Calculations on barium iron niobate (Ba₂FeNbO₆) (space group Amm2) (+1.6% biaxial strain in the (001) plane) with GGA-PBE yield a magnetic moment of 0.4 μB/atom.